Computed values

| compound | symmetry | system | functional | remark | defect formation energy with EF halfway between the VBM and CBM [eV] |
|---|---|---|---|---|---|
| Ag2BeGeS4 | I-4, No. 82 | strontium substitutional on silver, 2c site (0, 0.5, 0.25), most favorable growth conditions for this defect | r2SCAN with HSE06 band edges | further charges may be stable | 1.44 |
| ordered Hf0.5Zr0.5O2 | P-1, No. 2 | native oxygen interstitial, in the growth limit that most favours this defect | r2SCAN with HSE06 band edges | - | 2.06 |